Within r²SCAN+rVV10, the etch step (*N)2GeF2 + HF(g) + H2O(g) → (*N)GeF3···*NH + H2O(g) (HF adding across the Ge-N back bond, with H2O as the proton's relay; once the site has reacted with 1 HF; Ge in place of the reacting Si atom; the site also has a dative bond to *NH2) on β-Si3N4(0001) with 6.0 × 10¹⁴ NH2/cm² and 6.0 × 10¹⁴ NH/cm² (1.50 nm² cell) (remark: not checked against measurements) is found to have a co-adsorption energy of the two reactant molecules (negative if bound) of -1.63 eV.
The etch step (*O)Si(CH3)3 + HF(g) + H2O(g) → *OH + H2O(g) + SiF(CH3)3(g) (HF breaking the last Si-O back bond, with H2O as the proton's relay) on α-cristobalite SiO2(101) with 4.9 single silanols per nm² (1.63 nm² cell) was studied in HSE06-D3(BJ)//r²SCAN+rVV10 (remark: not checked against measurements), where its co-adsorption energy of the two reactant molecules (negative if bound) equals -1.37 eV, its overall reaction energy (isolated reactants to isolated products) equals -0.01 eV, its reaction energy from separated reactants to adsorbed products equals -1.19 eV and its energy required to desorb both gaseous products equals 1.18 eV.